monoclinic CrPd$_{4}$Au (space group C2/m) by r2SCAN => absolute value of the nuclear quadrupole coupling constant of gold 96.8 MHz, position of the highest-frequency peak in the gold NQR spectrum 49.7 MHz
Ca2CuAuN (space group P21/m) by r2SCAN => absolute value of the nuclear quadrupole coupling constant of gold 419 MHz, position of the highest-frequency peak in the gold NQR spectrum 217 MHz